Calculated properties

formula; system; method; remark; result
fcc Cu Σ11 (332)[11̄0] symmetric tilt grain boundary containing Pd solute; one solute atom per 1.20 nm²; DFT (r2SCAN); only its sign was checked against measurements; "effect of solute on work of separation, per solute atom, Rice-Wang (positive = cohesion-enhancing, negative = embrittling), without solute rearrangement to other surface sites 0.12 eV; solute-induced change in work of separation, without solute migration to a more stable surface site 0.02 J m-2"
substitution of Si by Ni at the coherent interface formed by C54 TiSi₂(001) and the O-terminated (0001) surface of α-quartz SiO₂; one solute atom per 0.59 nm², matched at 1:1 surface cells, rotated by 0.1°, SiO2 strained by -2.9% and -3.4%, with a the shortest axis and c the longest; RPBE; "the same calculation in r2SCAN missed its lab check; an idealized interface, with no sites tried inside the SiO2; the conductor would break within itself first; the fracture surfaces are metastable; the bare oxygen-rich face may have a lower form"; change in Griffith work of interfacial separation per solute atom (Rice-Wang, negative if embrittling), solute on the TiSi₂ fracture surface -0.03 eV
Mg on a Si site at the Si-terminated CoSi₂(111)/bilayer graphene coincidence interface; one solute atom per 1.10 nm², matched at 3:7 surface cells, rotated by 10.9°, graphene strained by 0.1% and 0.1%; RPBE+D4; "the same calculation in r2SCAN missed its lab check; an idealized interface, with no sites tried inside the graphene"; change in work of separation per solute atom (Rice-Wang model, solute left on the graphene surface, negative for embrittlement) 2.33 eV
interfacial Mg at coincident Mo(110)/3C-SiC(111) (Si-terminated); one solute atom per 0.84 nm², matched at 6:5 surface cells, rotated by 19.5°, SiC strained by 2.3% and 0.2%; RPBE; "the same calculation in r2SCAN missed its lab check; an idealized interface, with no sites tried inside the SiC"; effect of solute on work of separation, per solute atom, Rice-Wang (positive = cohesion-enhancing, negative = embrittling), Mo-side fracture surface carrying the solute -0.86 eV
Ga at the Σ3 (112)[11̄0] symmetric tilt grain boundary of bcc Mo; one solute atom per 0.73 nm²; DFT-PBEsol; only its sign in r2SCAN was checked against measurements; Rice-Wang strengthening energy per solute atom (positive = strengthening, negative = embrittling), solute in its most stable site on either fracture surface -1.21 eV
W-site Ni at the commensurate tetragonal WSi₂(110)/TiN(111) heterointerface, Ti-terminated on the TiN side; one solute atom per 0.71 nm², matched at 4:9 surface cells, rotated by 0.2°, TiN strained by 1.2% and 0.4%; DFT-PBEsol; "the same calculation in r2SCAN missed its lab check; an idealized interface, with no sites tried inside the TiN; the conductor would break within itself first"; change in Griffith work of interfacial separation per solute atom (Rice-Wang, negative if embrittling), solute on the TiN fracture surface 1.92 eV
B at the Cu(111)/TaN(0001) coincidence interface with N-terminated WC-type TaN; one solute atom per 0.66 nm², matched at 4:3 surface cells, rotated by 30°, TaN strained by -0.6% and -0.6%; DFT (r2SCAN); "this method missed its lab check; an idealized interface, with no sites tried inside the TaN; the fracture surfaces are metastable"; "change in Griffith work of interfacial separation per solute atom (Rice-Wang, negative if embrittling), solute on the TaN fracture surface -1.30 eV; W_sep(segregated) − W_sep(clean) per unit area, solute on the TaN fracture surface -0.31 J m-2"
H at the Σ7 (321)[1̄11] STGB of bcc W; one solute atom per 0.94 nm²; DFT (r2SCAN); only its sign was checked against measurements; "effect of solute on work of separation, per solute atom, Rice-Wang (positive = cohesion-enhancing, negative = embrittling), without solute rearrangement to other surface sites -0.62 eV; solute-induced change in work of separation, without solute migration to a more stable surface site -0.11 J m-2"
W in place of Si at the coincidence-lattice heterointerface of C54 TiSi₂(001) and body-centred cubic Ta(110); one solute atom per 1.18 nm², matched at 6:15 surface cells, rotated by 10.7°, Ta strained by 1.6% and 0.2%, with a the shortest axis and c the longest; DFT (r2SCAN); "this method missed its lab check; an idealized interface, with no sites tried inside the Ta; the conductor would break within itself first"; "effect of solute on work of separation, per solute atom, Rice-Wang (positive = cohesion-enhancing, negative = embrittling), Ta-side fracture surface carrying the solute 2.22 eV; work of separation with solute minus that without, per area (solute on the Ta side of the fracture) 0.30 J m-2"
Mg substituting for Si at the (131) twin boundary in C54 TiSi2; one solute atom per 0.73 nm², with a the shortest axis and c the longest; DFT-PBEsol; not checked against measurements; Rice-Wang strengthening energy per solute atom (positive = strengthening, negative = embrittling), solute in its most stable site on either fracture surface -1.01 eV
substitutional Mn at the Ni site of the Σ5 (210)[001] symmetric tilt grain boundary in CsCl-type NiAl; one solute atom per 0.73 nm²; DFT (r2SCAN); "not checked against measurements; the host has moments that may be an artifact"; "Rice-Wang strengthening energy per solute atom (positive = strengthening, negative = embrittling), solute in its most stable site on either fracture surface -0.90 eV; change in work of separation per unit area (solute at its most stable site on either fracture surface) -0.20 J m-2; E(solute at its most stable site on either fracture surface) − E(solute substituted in bulk NiAl) -1.44 eV"
Zr at the Ru(0001)/TiN(111) coincidence interface with N-terminated TiN; one solute atom per 1.01 nm², matched at 16:13 surface cells, rotated by 13.9°, TiN strained by 0.3% and 0.3%; RPBE; "the same calculation in r2SCAN missed its lab check; an idealized interface, with no sites tried inside the TiN"; effect of solute on work of separation, per solute atom, Rice-Wang (positive = cohesion-enhancing, negative = embrittling), Ru-side fracture surface carrying the solute 1.29 eV